DFT results

DFT (r2SCAN) run on cubic scandium trialuminide (Al3Sc) (Pm-3m, No. 221), L1_2 phase, under uniaxial tensile stress along [100] (remark: past the first instability in r2SCAN) finished: tensile Cauchy stress σ at a strain of 30% = 19.4 GPa, tensile Cauchy stress σ at a strain of 32.5% = 19.2 GPa, tensile Cauchy stress σ at a strain of 35% = 18.8 GPa
LAK on r²SCAN geometries run on amorphous In-Ga mixed oxide with a molar In-to-Ga ratio of 1:1, O atom (bonded to 1 In and 2 Ga; 3.87 Å from the defect) at an O vacancy holding one H (charge +1; as H on metal; the missing O was bonded to 1 In and 2 Ga; nearest metals Ga at 1.8 Å, Ga at 2.2 Å, In at 2.5 Å, Ga at 2.8 Å and In at 3.6 Å) (remark: such values missed their lab check; a learned potential made the glass) finished: ¹⁷O quadrupolar coupling constant C_Q = 3.87 MHz
RPBE//rev-vdW-DF2 run on CH2NC(CH3)NC* + O* → CHNC(CH3)NC* + OH* step on the (111) surface of Rh (remark: not checked against measurements) finished: reaction energy at infinite separation of the adsorbed species = 0.11 eV
transition-state theory on rev-vdW-DF2//r²SCAN+rVV10 run on Ru (0001), bare, reaction Hf(OtBu)4 → C16H35HfO4* + H* (by C-H scission; Hf(OtBu)4 = tetrakis(tert-butoxo)hafnium) at a full inhibitor layer of acetylacetone (enol) (bound by Hacac → C5H7O2* + ½ H2; 2.5 per nm²), 1.57 nm² periodic slab, gas held at 10 Pa (remark: not checked against measurements; the inhibitors move aside, over an unknown barrier; with estimated vibrations) finished: log10 of the forward rate constant from the adsorbed state (s⁻¹) at 250 °C = -6.5
RPBE on r²SCAN+rVV10 geometries run on lone bismuth atom on a free-standing one-layer 1T-PtS2 membrane with one missing S atom in the top face (remark: not checked against measurements; may not be converged) finished: E_b(top→bottom) through the sheet, referenced to the landing site = 2.70 eV, ΔE‡ for upward passage through the sheet, relative to the landing site on the lower face = 1.40 eV
optB88-vdW//rev-vdW-DF2 run on reaction 17 NiSi(s) + Ni(CH2CHCH2)Cp(g) → 9 Ni2Si(s) + 8 SiC(s) + 5 H2(g) (remark: this method missed its lab check, putting depositions too far uphill) finished: electronic energy of reaction = -4.34 eV, ΔG_rxn (200 °C, each gas at 1 bar) = -7.09 eV, ΔG_rxn (300 °C, each gas at 1 bar) = -7.47 eV, ΔG_rxn (400 °C, each gas at 1 bar) = -7.83 eV
DFT (PBEsol) run on interstitial O in a stack of amorphous HfO2 and amorphous SiO2 between TiN(001) electrodes with 1.7 more O per nm², 3.2 Å inside the electrode from interface 1 (with the amorphous HfO2), 8.6×10¹³ per cm² (remark: one site in one model; only its sign was checked against measurements) finished: shift of the metal/oxide barrier for electrons (positive toward higher effective work function) = -0.03 eV
transition-state theory on r²SCAN+rVV10 run on otherwise clean Si(001)-2×1, strained by −1.5% in its plane, reaction BH2* → BH* + H* (decomposition of an adsorbed fragment; the group's H moves to a surface Si atom that is three or more bonds from its site, and its B atom bonds to a surface Si atom that is two bonds from its site) at the two atoms of one dimer (Si-BH2 and Si-H), 2.29 nm² cell (remark: this method missed its lab check on barriers; a lower path may exist; a state with two lone dangling bonds may have a lower, spin-polarized form; the surface rearranged as it relaxed) finished: common logarithm of the rate constant in s⁻¹ for going from the path's initial state over the barrier at 400 °C = 0.2, common logarithm of the rate constant in s⁻¹ for going from the path's initial state over the barrier at 600 °C = 3.3, common logarithm of the rate constant in s⁻¹ for going from the path's initial state over the barrier at 800 °C = 5.2, common logarithm of the rate constant in s⁻¹ for going from the path's initial state over the barrier at 1000 °C = 6.6
HSE06 (relaxed in HSE06) run on oxygen vacancy in 4:1:1 amorphous In-Ga-Zn oxide (In:Ga:Zn cation ratio) (remark: a learned potential made the glass; probably too shallow; leaves out levels buried in the valence band; some of its traps are shallow in r2SCAN, and may ionise in a larger cell) finished: σ_sites of the occupied KS defect level, charge 0 = 0.28 eV
CCSD(T)//ωB97X-D3(BJ) run on exchange reaction TaF5(g) + Si2H6(g) → TaHF4(g) + SiH3SiH2F(g) (remark: not checked against measurements; its basis overbinds saddles with such heavy atoms, so the barrier is probably too low) finished: 298 K activation enthalpy for the singlet channel measured from the separated-reactant asymptote = 66.9 kJ/mol
r²SCAN+rVV10 run on OH-terminated amorphous SiO2 (4.1 OH nm⁻²), reaction benzotriazole → C6H4N3* + H* (by N-H scission, opening one of the surface's Si-O bonds), in-plane cell area 1.45 nm² (remark: one patch of a glass that a learned potential made; the slab has a lower form) finished: H–O separation at the saddle point for the bond that forms = 1.32 Å, N–Si separation at the saddle point for the bond that forms = 1.92 Å, d_TS(N–H) of the bond cleaved in the reaction = 1.17 Å, d_TS(O–Si) of the bond cleaved in the reaction = 2.11 Å, lower bound on the imaginary frequency along the reaction coordinate at the transition state = 605 1/cm
LAK ΔSCF on r²SCAN geometries run on W(001)/o-Hf0.5Zr0.5O2/W(001) capacitor with an excess of 6.0 O/nm², W atom (bonded to 1 H at 2.02 Å, 1 O at 2.05 Å and 8 W at 2.62 to 3.43 Å; bonded to the added H; in the electrode's outer plane that the polarization points towards) at H on O's site (1.1 Å outside the electrode's outer plane that the polarization points towards) in a stack (remark: atoms' shifts narrowly missed their lab check; one small model of the interface; the stack has a lower, rebuilt form; includes a wider rearrangement of the stack) finished: defect-induced shift in the W 4f binding energy of the same atom = -0.38 eV
PBEsol ΔSCF on r²SCAN+rVV10 geometries run on InGaZnO4 (amorphous, bare surface), C atom (bonded to 2 H and C, and to Zn of the surface) of intact adsorbed GaEt3, coverage 0.86 × 10¹⁴ cm⁻² (remark: its lab check passed, but had no case like this; one small patch, and a learned potential made the glass; partly dissociated, with a bond stretched by over 18%; at best metastable, as a reacted form is lower) finished: carbon 1s ionisation energy referred to the adsorbate-free surface's vacuum level after calibration against a single measured line = 290.04 eV
binary-encounter-Bethe (BEB) theory on Hartree-Fock orbitals with an ωB97M-V threshold run on gaseous AuCl(CNMe), name: chloro(methyl isocyanide)gold (remark: not checked against measurements; Hartree-Fock's electronic state may differ from DFT's) finished: electron-impact total ionization cross section (TICS) at 70 eV = 15.0 Å², electron-impact total ionization cross section (TICS) at 100 eV = 14.7 Å², electron-impact total ionization cross section (TICS) at 200 eV = 11.9 Å², electron-impact total ionization cross section (TICS) at 500 eV = 7.11 Å², electron-impact total ionization cross section (TICS) at 1000 eV = 4.34 Å²
B2GP-PLYP-D3(BJ)//ωB97X-D3(BJ) run on gas-phase fragmentation of Al(O2CH) into atomic aluminum and O2CH (remark: not checked against measurements) finished: ΔE_diss(0 K) = 5.49 eV
transition-state theory on r²SCAN+rVV10 run on W (110), bare, reaction Zr(NMe2)4 → Zr(NMe2)3* + NMe2* (Zr(NMe2)4 = tetrakis(dimethylamido)zirconium) at a full inhibitor layer of bis(dimethylamino)dimethylsilane (bound by SiMe2(NMe2)2 → SiC4H12N* + C2H6N*; 1.3 per nm²), 1.48 nm² periodic slab, gas held at 10 Pa (remark: not checked against measurements; the inhibitors move aside, over an unknown barrier; with estimated vibrations) finished: log10 of the frequency factor for reaction of the adsorbed molecule in s⁻¹ at 250 °C = 8.4, log10 of the forward rate constant from the adsorbed state (s⁻¹) at 250 °C = -7.9
transition-state theory on r²SCAN+rVV10 run on Mo (110), bare, reaction MoOCl4 → MoOCl4* (between the inhibitors) at a full inhibitor layer of butanal (bound by butanal → C4H7O* + ½ H2; 5.9 per nm²), less one molecule per cell,, 1.54 nm² periodic slab, gas held at 10 Pa (remark: not checked against measurements; from a constrained structure, not a true saddle; other bonds change too; the top may be a constrained point on the way into the layer; with estimated vibrations) finished: log10 of the back-reaction rate constant in s⁻¹ at 400 °C = 1.9
r²SCAN+rVV10 run on clean CoSi2(111) with the surface stacking sequence Si/Co/Si, surface Co atom (bonded to 7 Si, and to C of the adsorbate; 0.5 Å below the adsorbate-free surface's top heavy atom) beside reacted HCOOH (split into OH (on Si) and CHO (on Co and Si)), coverage 0.91 × 10¹⁴ cm⁻² (remark: other products may be lower) finished: min. Co-Si bond distance = 2.27 Å, longest Co–Si bond = 2.41 Å, d(Co–C_ads) = 1.84 Å
HSE06 on r²SCAN geometries run on amorphous In-Ga-Zn oxide (In:Ga:Zn = 1:3:2), Ga atom (bonded to 4 O; 3.59 Å from the defect) at interstitial H (charge +1; as a hydroxyl; nearest metals Ga at 2.3 Å, Zn at 2.4 Å, Ga at 3.3 Å, Zn at 3.3 Å and Zn at 3.4 Å) (remark: such values missed their lab check; a learned potential made the glass) finished: quadrupole interaction constant C_Q of the ⁷¹Ga nucleus = -13.3 MHz
ωB97M-V//ωB97X-D3(BJ) run on reaction SeCl(NH2)⁺(g) → SeCl⁺(g) + NH2(g) (remark: not checked against measurements) finished: ΔE_diss(0 K) = 3.21 eV
DFT (PBEsol) run on (11-25) TB in WC-type MoP (remark: not checked against measurements) finished: grain-boundary energy, γ_GB = 2.112 J m⁻²
r²SCAN+rVV10 run on W adatom on a free-standing 1H-WSe2 monolayer with a nearest-neighbour Se divacancy in the top layer, adsorbed from above, 79-atom sheet supercell finished: HOMO energy relative to the vacuum level on the atom's side = -4.79 eV, energy of the lowest unoccupied state referenced to the atom-side vacuum level = -4.03 eV
harmonic transition-state theory on RPBE//rev-vdW-DF2 run on the reaction Ru(CH3C(O)CC(CH3)O)(acac)(CO)2* → Ru(acac)(CO)2* + CH3C(O)CC(CH3)O* on Al-terminated RuAl(100), acac: acetylacetonate (remark: the barrier may be too low, as DFT didn't follow the whole path) finished: log₁₀(k_−1/s⁻¹), reverse step, per site with θ = 1 for each reacting adsorbate, T = 300 °C = -2.1
r²SCAN with HSE06 band edges run on B4C (Cm), interstitial Si, in the growth that favours it most, with chemical potentials relative to the elements of -0.08 eV for Si (remark: a lower state may be missing; the guest may have taken a host atom's site; not checked against measurements) finished: formation energy at the VBM for charge state 0 = 6.21 eV, formation energy at the VBM for charge state -2 = 11.25 eV, formation energy with the Fermi level at midgap = 6.21 eV
rev-vdW-DF2 run on splitting of chemisorbed SiCl3F into adsorbed SiCl3 and a fluorine adatom on Si-terminated MoSi2(112) with the tetragonal structure (remark: this method missed its lab check) finished: forward activation barrier from the adsorbed reactant = 1.06 eV, energy of the activated complex relative to the reactant in the gas phase = 0.68 eV
rev-vdW-DF2//r²SCAN+rVV10 run on OH-terminated amorphous Al2O3 (7.2 OH nm⁻²), inhibitor layer of butylsilane (bound by SiH3(nBu) + H* → SiC4H11* + H2), in-plane cell area 1.11 nm² (remark: r2SCAN+rVV10 missed its lab check on layers' densities and losses; one patch of a glass that a learned potential made; sensitive to the site; the slab has a lower form) finished: coverage at saturation, defined by site exhaustion or by further molecules gaining over 0.5 eV less than the first = 3.6 molecules per nm²
PBE0-D3(BJ) on r²SCAN+rVV10 geometries run on CaMgSi2O6 glass, reaction Mg-O + H2O → Mg-OH + H-O of one molecule with one Mg-O bond, at one 2.01 Å bond picked as typical, with the attacked Mg bonded to 6 O, and the leaving O to 1 Si, 2 Mg and 1 Ca at angles of 100°, 110° and 126° to the bond (remark: a learned potential made the glass) finished: calculated E_g (Γ point, unreacted cell without the molecule) = 6.69 eV, calculated zone-center band gap of the supercell with the intact molecule next to the reaction site = 6.64 eV
HSE06 on r²SCAN+rVV10 geometries run on free-standing (001) slab of tetragonal (P42/nmc) HfO2 with 6 cation layers, Miller indices based on a 3.6 × 3.6 × 5.2 Å unit cell, each surface carrying 2 extra O in peroxide form per 25 Å² cell (remark: not checked against measurements) finished: parent-crystal ΔE vs. bulk monoclinic (P21/c) = 154.7 meV per cation
r²SCAN+rVV10 with PBEsol's Born charges and ε∞ run on perovskite SrTiO3 with 1 Ba for Sr in 4 formula units, (001) film clamped to the lattice of SrMoO3, space group Pmm2, pseudocubic axes a ≤ b, single domain at 0 K and fixed strain (remark: this method missed its lab check; for one orientation of the dopants; the cell is polar, so this may be a frozen ferroelectric's response; omits the quantum motion that keeps real SrTiO3 non-polar) finished: effective dielectric constant perpendicular to the film plane over a ±1 MV/cm field range = 159, change in out-of-plane polarization from 0 to 1 MV/cm = 13.95 μC/cm2, out-of-plane energy storage density at 1 MV/cm = 5.81 J/cm³
B2GP-PLYP-D3(BJ)//ωB97X-D3(BJ) run on the gas-phase dissociative electron attachment e⁻ + RuO2I2 → RuOI2 + O⁻ (remark: not checked against measurements; a ground state's spin is unsure) finished: thermochemical reaction threshold ΔE(0 K) = 3.19 eV
DFT (r2SCAN) run on β-Si3N4 (P63/m), interstitial Cr, in the lowest form on its migration path (remark: the supercell may bias an open shell's anisotropy; not checked against measurements) finished: lowest eigenvalue of the elastic dipole tensor in charge state +1, with the Fermi level at the VBM (positive for lattice expansion) = 2.3 eV, median eigenvalue of P_ij for q = +1 and E_F = E_v (positive = lattice expansion) = 6.5 eV, highest elastic dipole principal value for the defect with charge +1, Fermi level at the top of the valence band (expansion positive) = 6.5 eV
B3LYP-D4/C-PCM run on second transition state in the aqueous cleavage of the Ge-O bond of Ge(GeH3)3-OH (a cluster model of germanium) by F⁻, 3 further explicit waters, etchant at 1 mol/L, associative path; at this point: Ge-O breaks and H transfer finished: d(Ge–O) for the bond to the leaving group = 2.285 Å, imaginary frequency magnitude = 484 1/cm